First-principles data

H/Ge(110), reaction BH3(g) + H* → BH2* + H2(g) (exchange with a surface group; the two bonds swap partners) at a surface Ge atom, lateral cell area of 1.36 nm² / rev-vdW-DF2//r2SCAN+rVV10 (remark: not checked against measurements) / reaction energy (from the separated reactants to the separated products) -0.32 eV
conversion of surface-bound cyclo[CCHCHCHCHCH] to cyclo[CCCHCHCHCH] by O adatoms, with OH* as co-product, on Mo(110) / optB88-vdW//rev-vdW-DF2 (remark: not checked against measurements) / reaction energy (each species adsorbed separately) 0.64 eV
the reaction Ta(N(CH3)2)2(NH3)* → Ta(N(CH3)2)2* + NH3* on N-terminated ε-TaN(10-11) / optB88-vdW//rev-vdW-DF2 (remark: this method puts whole depositions too far uphill) / reaction energy (each species adsorbed separately) -0.47 eV
SiCl3I(a) → SiCl2I(a) + Cl(a) on the Si-terminated (111) face of TiSi2, Strukturbericht C54 / optB88-vdW//rev-vdW-DF2 (remark: not checked against measurements) / reaction energy (each species adsorbed separately) -0.78 eV
the reaction Ru(cymene)(chd)* → Ru(cyclo[C(C(CH3)2)CHCHC(CH3)CHCH])(chd)* + H* on Ru(0001), chd: 1,3-cyclohexadiene, cymene: p-cymene / RPBE//rev-vdW-DF2 (remark: this method puts whole depositions too far uphill; a bond is so stretched that an adsorbate may be little more than its pieces) / reaction energy (each species adsorbed separately) -1.33 eV
reaction NH3* + Cl* → NH2* + HCl* on Ni/Si-terminated NiSi(010) (axes b < a < c) / RPBE//rev-vdW-DF2 (remark: not checked against measurements) / reaction energy (each species adsorbed separately) 1.22 eV
AlH(CH3)Cl(ads) → AlHCl(ads) + CH3(ads) on γ-TiAl(110) with Al termination / rev-vdW-DF2 (remark: this method puts whole depositions too far uphill) / reaction energy (each species adsorbed separately) 0.41 eV
m-HfO2(-111) (clean), reaction Hf(NMe2)4 → Hf(NMe2)3* + NMe2* (dissociative adsorption), lateral cell area of 1.31 nm² / rev-vdW-DF2//r2SCAN+rVV10 (remark: not checked against measurements; other bonds change too) / reaction energy (from the separated reactants to the product) -2.46 eV